Crystal  Space group  System  Functional  Remark  Result
cadmium germanium phosphide chalcopyrite  -  -  TASK  -  calculated difference between the minimum direct gap and the fundamental gap with the TASK functional 0.00 eV
HgCd$_{4}$S$_{5}$  R3m, rhombohedral  temperature: 300, mass of: Hg, mass: 112.4  Boltzmann equation in r2SCAN, with Hg's mass set to 112.4  -  κ$_{l}$,avg (300 K, BTE, r2SCAN, mass of one element modified) 3.17 W/(m·K); largest principal value of the r2SCAN BTE lattice thermal conductivity tensor at 300 K with the mass of one element artificially altered 3.58 W/(m·K); lowest directional κ$_{L}$ at 300 K (r2SCAN, phonon BTE, mass of one element altered) 2.34 W/(m·K); lattice thermal conductivity anisotropy κ$_{max}$/κ$_{min}$ at 300 K with one element's mass changed (BTE, r2SCAN) 1.53; κ$_{lat}$ (avg., isotopically pure, 300 K, r2SCAN-BTE, mass of one element modified) 3.24 W/(m·K); mean relative phonon linewidth at 300 K (BTE, r2SCAN, one element's mass changed) 2.56 %
SrMn$_{4}$O$_{8}$  C2/m, monoclinic  -  Boltzmann equation in r2SCAN  -  relative coherence contribution to the lattice thermal conductivity at 300 K (BTE, r2SCAN) 4.05 %; mean relative phonon linewidth at 300 K (BTE, r2SCAN) 1.37 %
NaAg$_{3}$O$_{2}$  Ibam, orthorhombic  wavelength: 355, thickness: 2000, diameter: 50, bias: 3, gap: HSE06, bands: semilocal, hole mobility: 1  HSE06, with r2SCAN's spin-orbit correction  with an input set by hand  calculated bandgap of the photodiode absorber 1.75 eV
SiTe (silicon monotelluride)  Cmc2$_{1}$, orthorhombic  -  Boltzmann equation in r2SCAN+rVV10  -  relative coherence contribution to the lattice thermal conductivity at 300 K (BTE, r2SCAN) 0.25 %; ratio of κ$_{L}$ in the most conductive direction to that in the least conductive at 300 K (Boltzmann transport, r²SCAN) 8.81; lattice thermal conductivity along the least conductive direction at 300 K (BTE, r2SCAN) 1.58 W/(m·K); mean relative phonon linewidth at 300 K (BTE, r2SCAN) 0.77 %; average lattice thermal conductivity at 300 K (r2SCAN+rVV10) 9.56 W/(m·K)
HfTi$_{2}$O$_{6}$  P4$_{2}$/mnm, tetragonal  -  HSE06, on the structure from r2SCAN, of the electrons alone, at long wavelengths  -  HSE06-calculated refractive-index anisotropy Δn 0.148; n$_{HSE06}$ 2.307
Hg2Nb2O7  Fd-3m  -  r²SCAN  -  calculated density 8.06 g/cm^3; energy above the lowest-energy combination of other phases -11 meV atom⁻¹; cohesive energy 5.06 eV/atom
HfNF  P2$_{1}$/c, monoclinic  -  r²SCAN  -  calculated density 9.45 g/cm^3; energy above the lowest-energy combination of other phases -56 meV atom⁻¹; cohesive energy 6.86 eV/atom
CaBi$_{3}$O$_{7}$  Pnma, orthorhombic  -  r2SCAN, from the Fermi surface  -  ⟨ħω_p⟩ 1.51 eV
LiHf$_{3}$Te$_{6}$  P-3m1, trigonal  -  Ziman's formula (on r2SCAN's electron-phonon coupling, with PBEsol's spin-orbit correction)  -  phonon-limited TCR at 300 K (r2SCAN, including any SOC correction) 0.341 % per K
Zn3MnFe8O16  R3m  -  r2SCAN+U  -  calculated density 5.21 g/cm^3; energy above the lowest-energy combination of other phases 0 meV atom⁻¹
Mg$_{2}$Zn$_{3}$SeS$_{4}$  I-4m2, tetragonal  -  r²SCAN  -  κ$_{ph}$,a (300 K, r2SCAN BTE) 15.81 W/(m·K); lattice thermal conductivity along the b axis at 300 K (BTE, r2SCAN) 15.81 W/(m·K); lattice thermal conductivity along the c axis at 300 K (BTE, r2SCAN) 8.76 W/(m·K); phonon MFP at 50% of cumulative κ$_{L}$ at 300 K from the Boltzmann transport equation with r2SCAN 108.7 nm; average lattice thermal conductivity κ$_{L}$ at 300 K without isotope scattering (Boltzmann transport equation, r2SCAN) 14.14 W/(m·K); four-phonon contribution to the total scattering rate of heat-carrying phonons at 300 K (BTE, r2SCAN) 11.7 %
6H-perovskite LiBa$_{3}$Ir$_{2}$O$_{9}$  -  -  LDA  -  reflectivity at 58.4 nm (TDDFT) 20.1 %; reflectivity at 30.4 nm (TDDFT) 1.49 %; TD-DFT optical penetration depth δ$_{p}$ at λ = 58.4 nm 4.3 nm; TD-DFT optical penetration depth δ$_{p}$ at λ = 30.4 nm 20.4 nm
Hf$_{2}$Si (dihafnium silicide)  I4/mcm, tetragonal  (211) facet  r²SCAN  -  surface energy per unit area 2.3 J/m^2
NaInNb(PO$_{4}$)$_{3}$  R3c, rhombohedral  -  an optimally tuned hybrid with spin-orbit coupling  -  calculated electronic band gap 5.7 eV
Ti$_{2}$Co$_{12}$P$_{7}$  P-6, hexagonal  -  r²SCAN  -  bulk modulus 232 GPa